First-principles data

Ag16CuHg8Sn7Se8S24 (Cm, #8)
functional: r²SCAN+rVV10
maximum atomic magnetic moment μ_max: 0.30 μ_B
magnetisation μ0M: 0.00 T
Fermi-level spin polarization magnitude: 0.00 %
energy by which FM order is favored over the best competing order: -7 meV per magnetic atom

Ba3GaO5 (I4/mcm), (100) surface
functional: r²SCAN
surface energy γ: 0.6 J/m2

Si4AsTe5 (Immm, #71)
functional: r²SCAN+rVV10
modulus of rigidity: 33 GPa
elastic modulus (E): 85 GPa

ZrSe2 (P-3m1), interstitial N
functional: the study of a defect (r²SCAN+rVV10, against HSE06's band edges)
E_f(defect) at EF = (EV + EC)/2 for the most favorable chemical potentials: 1.80 eV
interstitial formation energy at mid-gap (elemental reference): 0.77 eV

SrZn2O3 (Pmn21, #31)
functional: HSE06
heat of formation: -1.9 eV atom⁻¹

Zn15AuO12S4 (Cm)
functional: r²SCAN
remark: the magnetic order is undecided
maximum atomic magnetic moment μ_max: 0.28 μ_B
magnetisation μ0M: 0.03 T
energy by which FM order is favored over the best competing order: -3 meV per magnetic atom

SrSn3Te4 (R-3m), (01-18) surface
functional: r²SCAN+rVV10
surface energy γ: 0.3 J/m2

Li2BaSe2 (P-3m1, #164), interstitial H atom
functional: r²SCAN, against HSE06's band edges
donor energy level below the bottom of the conduction band: 1.75 eV
energy of the defect's acceptor level (E_VBM = 0): 1.65 eV
depth ΔE of the deepest defect level from the closer of Ec and Ev: 1.65 eV
formation energy of H_i⁺ at the VBM: 0.22 eV